[DFT (r2SCAN)] MgCd2ZnS4 [I-4, tetragonal]: magnetization M = 0.00 μB per atom
[DFT-PBEsol] ThRu2 [P63/mmc]: magnetization M = 0.00 μB per atom
[DFT (r2SCAN)] NiRhAl4 [Pmn21, orthorhombic]: magnetization M = 0.00 μB per atom
[DFT-PBE] K3VO4 [Pmn21, orthorhombic]: magnetization M = 0.00 μB per atom